Li4V4Os4SnPb3 (P-43m) by PBEsol -> excess enthalpy over a mechanical mixture of F-43m LiVOsSn and F-43m LiVOsPb -0.039 meV/atom